crystal, space group, system, experiment, functional, remark, result
In3GaTeSeS2, P3m1, 1 + 1 superlattice, -, PBE+D3(BJ), -, mean atomic volume 27.9 Å³ per atom
CrNbTa2P4, Pmn21, 2 + 2 superlattice, -, PBE, -, density of states N(E) averaged over approximately EF ± 0.4 eV 0.388 states/eV per atom
ZrAsBr, -, freestanding sheet, -, PBE, -, calculated smallest valence-to-conduction band gap at the same k-point 1.765 eV
GaInSeTe, -, "freestanding sheet, two layers, parallel, Se over Te", -, PBE+D4, -, calculated smallest valence-to-conduction band gap at the same k-point 1.243 eV
HfSTe, -, "freestanding sheet, two layers, turned 180°, Te over Te", -, MS2, -, density of states N(E) averaged over approximately EF ± 0.2 eV 0.210 states/eV per atom
FeCuNi2, P2/m, -, -, SevenNet-0 (machine-learned potential), -, formation energy 0.04 eV/atom
Bi2Te3, -, "sheet, two layers, turned 180°, Te over a deeper Te", -, HSE06, doubtful, conduction band minimum below the vacuum level 4.23 eV
TaSnC2, P3m1, 2 + 2 superlattice, -, SevenNet-0 (machine-learned potential), -, formation energy 0.35 eV/atom
Zr2TiHfN4, Cm, 1 + 1 superlattice, -, r2SCAN, -, formation energy -1.90 eV/atom
HfS2, -, "freestanding sheet, two layers, parallel, S over Hf", -, PBE+D3(BJ), -, binding energy per unit area between the two layers 0.338 J/m2
MoS2, -, freestanding sheet, -, rSCAN, -, conduction band minimum below the vacuum level 4.29 eV
InGaSSe, -, "sheet, two layers, parallel, Se over a hollow", -, RPBE+D3, doubtful, conduction band minimum below the vacuum level 4.98 eV
Ga3Al3As2Sb4, Pc, 2 + 2 superlattice, -, PBE, -, calculated density 4.579 g/cm^3; mean nearest-neighbour distance 2.586 Å; unit cell dimension a 10.50 Å; cell parameter along the b axis 8.653 Å; lattice constant c 7.402 Å; cell angle beta (conventional cell) 90.37 °
Sn, Fm-3m, -, "Sn (white, I41/amd): density 7298 kg/m³ (293 K)", PBE, -, calculated density 7.066 g/cm^3; mean nearest-neighbour distance 3.404 Å; unit cell dimension a 4.814 Å; average nearest-neighbor distance around Sn (CN = 12) 3.404 Å
GaAlIn2P2As2, Pm, 1 + 1 superlattice, -, LDA, -, directionally averaged hole effective mass (harmonic mean) 0.111 m_0
GaAlNAs, P3m1, -, -, PBE, -, density of states N(E) averaged over approximately EF ± 0.4 eV 0.114 states/eV per atom